formula	symmetry	theory	result
Sr₄BeSi₃B₂O₁₄	P1, #1	G0W0 with spin-orbit coupling	calculated band-gap energy 7.8 eV
Sr2Pb	Pnma	r²SCAN	density 5.41 g/cc; ΔE vs. competing phases -77 meV/atom; cohesive energy (E_coh) 2.85 eV atom⁻¹